At the hybrid DFT (HSE06) level, ZnCo2S4 (space group Pnma) shows a calculated band gap of 0.66 eV.
At the DFT (r2SCAN) level, RuFe2Ta (space group F-43m, #216) shows an enthalpy of formation of -0.15 eV atom⁻¹.
According to DFT (r2SCAN), FeKN2 (space group C2/c, #15) has a theoretical density of 3.06 g/cm3 and an E_coh of 3.84 eV atom⁻¹.
At the the learned potential PET-MAD (on structures that it relaxed and DFT didn't) level, TiLaLiO4 (space group P4/nmm, #129) (ion: Li, by: vacancy) shows a lithium vacancy migration energy Em (machine-learning interatomic potential) of 0.43 eV.